Simulation summary

DD-PBE0 on HSE06 geometries gives a Sc–Si defect pair (ScSi–SiC) in 4H-carborundum (4H polytype, charge 0, spin 1/2, on the quasi-cubic site of C and the quasi-cubic site of Si, about C3v symmetry, nucleus: Si with 3 Si at 2.17 to 2.18 Å and 1 Sc at 2.53 Å, part of the defect and with the most spin) (remark: the isotropic part lacks core polarization) an isotropic ²⁹Si hyperfine parameter A_iso of -123 MHz and an axial component b of the ²⁹Si hyperfine tensor (A∥ = a + 2b) of -64.0 MHz.